Computed values

cubic CsBr(110)/SnSe(100) [Pnma] interface, coincidence cell 2 | r2SCAN+rVV10 with HSE06 band edges | valence-band edge of CsBr above that of SnSe: -2.00 eV | conduction-band edge of CsBr above that of SnSe: 2.58 eV
SiO₂(101) [P4₁2₁2]/hexagonal GaN(11-20) interface, coincidence cell 2 | r2SCAN+rVV10 with HSE06 band edges | valence-band edge of SiO₂ above that of GaN: -1.96 eV | conduction-band edge of SiO₂ above that of GaN: 2.40 eV [measured: the interface of GaN with SiO2: valence band offset 2 eV (GaN's edge is the higher, MBE film, in situ XPS/UPS); the interface of GaN with SiO2 (amorphous): conduction band offset 3.6 eV (in size, film)]
trigonal SiO₂(10-10)/trirutile-type Bi₂MgO₆(101) interface | r2SCAN+rVV10 with HSE06 band edges | valence-band edge of SiO₂ above that of Bi₂MgO₆: -1.34 eV | conduction-band edge of SiO₂ above that of Bi₂MgO₆: 5.45 eV
hexagonal GaN(10-10)/orthorhombic AlInN₂(010) [wurtzite (10-10)] interface | r2SCAN+rVV10 with HSE06 band edges | valence-band edge of GaN above that of AlInN₂: 0.0444 eV | conduction-band edge of GaN above that of AlInN₂: 0.729 eV
Fm-3m NaCl(110) on Pmn21 Ag3PS4(100) | r2SCAN+rVV10 with HSE06 band edges | valence-band edge of NaCl above that of Ag₃PS₄: -2.03 eV | conduction-band edge of NaCl above that of Ag₃PS₄: 2.36 eV
Pnma SrHfO3(101) on Pnnm FeP2(101), fit 2 | r2SCAN+rVV10 with HSE06 band edges | valence-band edge of SrHfO₃ above that of FeP₂: -2.51 eV | conduction-band edge of SrHfO₃ above that of FeP₂: 1.62 eV
hexagonal PbI₂(0001) [4H polytype]/monoclinic As₂Te₃(001) interface | r2SCAN+rVV10 with HSE06 band edges | valence-band edge of PbI₂ above that of As₂Te₃: -1.70 eV | conduction-band edge of PbI₂ above that of As₂Te₃: -0.167 eV
tetragonal PbClF(001)/antiferroelectric PbZrO₃(001) interface | r2SCAN+rVV10 with HSE06 band edges | valence-band edge of PbClF above that of PbZrO₃: -0.844 eV | conduction-band edge of PbClF above that of PbZrO₃: -0.0906 eV
orthorhombic BaBr₂(100)/cubic SrSe(100) interface | r2SCAN+rVV10 with HSE06 band edges | valence-band edge of BaBr₂ above that of SrSe: -2.25 eV | conduction-band edge of BaBr₂ above that of SrSe: -0.00232 eV
cubic SrF₂(110)/γ-Ca₂GeO₄(100) interface, coincidence cell 2 | r2SCAN+rVV10 with HSE06 band edges | valence-band edge of SrF₂ above that of Ca₂GeO₄: -3.03 eV | conduction-band edge of SrF₂ above that of Ca₂GeO₄: 0.589 eV
cubic AgCl(100)/orthorhombic BaNb₂O₆(001) interface, coincidence cell 2 | r2SCAN+rVV10 with HSE06 band edges | valence-band edge of AgCl above that of BaNb₂O₆: 1.20 eV | conduction-band edge of AgCl above that of BaNb₂O₆: -0.778 eV
cubic CaO(100)/tetragonal Na₂HgO₂(001) interface, coincidence cell 2 | r2SCAN+rVV10 with HSE06 band edges | valence-band edge of CaO above that of Na₂HgO₂: 0.0217 eV | conduction-band edge of CaO above that of Na₂HgO₂: 2.54 eV
α-CaF₂(110)/tetragonal PrOI(001) interface | r2SCAN+rVV10 with HSE06 band edges (remark: 4f levels left out) | valence-band edge of CaF₂ above that of PrOI: -2.23 eV | conduction-band edge of CaF₂ above that of PrOI: 2.94 eV
rhombohedral MgPSe₃(0001)/rhombohedral InGaZnO₄(11-20) interface | r2SCAN+rVV10 with HSE06 band edges | valence-band edge of MgPSe₃ above that of InGaZnO₄: 0.167 eV | conduction-band edge of MgPSe₃ above that of InGaZnO₄: 0.182 eV
hexagonal WS₂(0001)/rhombohedral MoS₂(0001) interface | r2SCAN+rVV10 with HSE06 band edges | valence-band edge of WS₂ above that of MoS₂: 0.233 eV | conduction-band edge of WS₂ above that of MoS₂: 0.326 eV
pyrochlore La₂Sn₂O₇(100)/orthorhombic Bi₂TeO₆(010) interface | r2SCAN+rVV10 with HSE06 band edges | valence-band edge of La₂Sn₂O₇ above that of Bi₂TeO₆: -0.0219 eV | conduction-band edge of La₂Sn₂O₇ above that of Bi₂TeO₆: 1.45 eV
rhombohedral NaTlO₂(10-14)/trigonal SiO₂(10-11) interface, coincidence cell 2 | r2SCAN+rVV10 with HSE06 band edges | valence-band edge of NaTlO₂ above that of SiO₂: 1.09 eV | conduction-band edge of NaTlO₂ above that of SiO₂: -4.94 eV
cubic TlBr(110)/rhombohedral KSmS₂(10-14) interface | r2SCAN+rVV10 with HSE06 band edges (remark: 4f levels left out) | valence-band edge of TlBr above that of KSmS₂: 0.0188 eV | conduction-band edge of TlBr above that of KSmS₂: -1.22 eV
L-Mg₂NF(001)/rhombohedral KErS₂(10-14) interface | r2SCAN+rVV10 with HSE06 band edges (remark: 4f levels left out) | valence-band edge of Mg₂NF above that of KErS₂: 0.344 eV | conduction-band edge of Mg₂NF above that of KErS₂: 0.817 eV
cubic CdF₂(111)/monoclinic PbTi₃O₇(001) interface | r2SCAN+rVV10 with HSE06 band edges | valence-band edge of CdF₂ above that of PbTi₃O₇: -3.03 eV | conduction-band edge of CdF₂ above that of PbTi₃O₇: -1.09 eV
Pna21 MgGeN2(100) on Pmc21 ScAlN2(110) [wurtzite (10-10)], fit 2 | r2SCAN+rVV10 with HSE06 band edges | valence-band edge of MgGeN₂ above that of ScAlN₂: -0.0935 eV | conduction-band edge of MgGeN₂ above that of ScAlN₂: -0.138 eV
P42/mnm MgH2(101) on C2/c CaAl4O7(100) | r2SCAN+rVV10 with HSE06 band edges | valence-band edge of MgH₂ above that of CaAl₄O₇: 0.976 eV | conduction-band edge of MgH₂ above that of CaAl₄O₇: -0.0233 eV
trigonal Se(10-10)/B1 NaH(100) interface | r2SCAN+rVV10 with HSE06 band edges | valence-band edge of Se above that of NaH: 0.0331 eV | conduction-band edge of Se above that of NaH: -3.29 eV
cubic BaSnO₃(100)/tetragonal Ba₂CaWO₆(001) interface | r2SCAN+rVV10 with HSE06 band edges | valence-band edge of BaSnO₃ above that of Ba₂CaWO₆: 0.0446 eV | conduction-band edge of BaSnO₃ above that of Ba₂CaWO₆: -1.62 eV